{"formula": "monoclinic F3HgIn3", "sg": "P2_1/m", "xc": "r²SCAN+rVV10", "σ_abs/V for a small spherical nanoparticle in water at λ = 400–700 nm [μm²/μm³]": 14, "σ_abs/V for a small spherical nanoparticle in water at λ = 700–1350 nm [μm²/μm³]": 4.9}
{"formula": "tetragonal As4Ni3ScSr2", "sg": "P-4m2", "xc": "DFT (r2SCAN)", "σ_abs/V for a small spherical nanoparticle in water at λ = 400–700 nm [μm²/μm³]": 15, "σ_abs/V for a small spherical nanoparticle in water at λ = 700–1350 nm [μm²/μm³]": 9.7}
{"formula": "cubic FeMnNb2", "sg": "Fm-3m", "xc": "DFT (r2SCAN)", "σ_abs/V for a small spherical nanoparticle in water at λ = 400–700 nm [μm²/μm³]": 9.0, "σ_abs/V for a small spherical nanoparticle in water at λ = 700–1350 nm [μm²/μm³]": 3.2}
{"formula": "tetragonal Ca3In12Sn", "sg": "P4/mmm", "xc": "DFT (r2SCAN)", "σ_abs/V for a small spherical nanoparticle in water at λ = 400–700 nm [μm²/μm³]": 8.0, "σ_abs/V for a small spherical nanoparticle in water at λ = 700–1350 nm [μm²/μm³]": 1.4}
{"formula": "Cu4In3Sn", "sg": "Pmm2", "xc": "DFT (r2SCAN)", "σ_abs/V for a small spherical nanoparticle in water at λ = 400–700 nm [μm²/μm³]": 10, "σ_abs/V for a small spherical nanoparticle in water at λ = 700–1350 nm [μm²/μm³]": 2.4}
{"formula": "tetragonal La2Rh5SnZn2", "sg": "P4/mbm", "xc": "DFT (r2SCAN)", "σ_abs/V for a small spherical nanoparticle in water at λ = 400–700 nm [μm²/μm³]": 15, "σ_abs/V for a small spherical nanoparticle in water at λ = 700–1350 nm [μm²/μm³]": 5.7}
{"formula": "tetragonal Pd4SrTe2", "sg": "P4_2/mnm", "xc": "DFT (r2SCAN)", "σ_abs/V for a small spherical nanoparticle in water at λ = 400–700 nm [μm²/μm³]": 20, "σ_abs/V for a small spherical nanoparticle in water at λ = 700–1350 nm [μm²/μm³]": 6.2}
{"formula": "monoclinic C3Si3Ti2V4", "sg": "C2/c", "xc": "DFT (r2SCAN)", "σ_abs/V for a small spherical nanoparticle in water at λ = 400–700 nm [μm²/μm³]": 13, "σ_abs/V for a small spherical nanoparticle in water at λ = 700–1350 nm [μm²/μm³]": 6.5}